Simulation summary

Q: What does r2SCAN+rVV10 give for the band of the bend of OH bonded to Zr (2 modes per cell) at the reacting site before the step Zr-O-H* + Hf(NMe2)4 → Zr-O-Hf(NMe2)3* + HNMe2 (earlier: ZrCl4 binds at O-H and loses Cl as HCl, then H2O replaces the grafted group's Cl with OH, releasing HCl (three times)) on α-cristobalite SiO₂(101) slab bearing 4.9 single silanols (≡Si-OH) per square nanometer of surface (cell covering 1.6 square nanometres) (remark: less sure, as it couples to atoms that were held)?
A: The contribution of the assigned motion to the band is 54 %.